First-principles data

compound; symmetry; system; theory; cleavage energy [J/m²]
Zn2NCl; P3m1, No. 156; ultrathin sheet, 1 layer; PBE+D3(BJ); 0.35
2H-TaS2; -; ultrathin sheet, 1 layer; DFT (LDA); 0.23
Mo3S4SeTe; Cm; sheet, 2 layers; PBE+D3(BJ); 0.58
TaSnS4; P2/m, No. 10; ultrathin sheet, 2 layers; r²SCAN+D3(BJ); 0.36